Calculated properties

compound	case	theory	d(Si–Cl) of the new bond in the product [Å]	d(Si–H) of the new bond in the product [Å]
H-terminated Si(110) (one H per surface Si atom)	etch step (*Si)(*SiH)SiF2 + HCl(g) → (*SiH)SiClF2 + *SiH (HCl breaking the Si-Si back bond; once the site has reacted with 1 HF), supercell cross-section 1.25 nm²	r²SCAN+rVV10	2.04	1.49